DFT results

Task: estimate the DFT (r2SCAN) result for Ti3C (space group P-3m1).
Answer: density ρ 4.52 g/cm3, decomposition energy ΔE_d (compound minus competing phases) 52 meV per atom, cohesive energy (E_coh) 5.93 eV atom⁻¹ and density of states at the Fermi level 0.61 per eV per atom